r²SCAN predicts that Mg16InAl12 [I-43m] has a small-sphere absorption in water over the 400–700 nm range of 4.7 μm²/μm³ and a small-sphere absorption in water over the 700–1350 nm range of 1.4 μm²/μm³.
HSE gives orthorhombic IrAsSe [Pca21] a computed bandgap of 1.9 eV.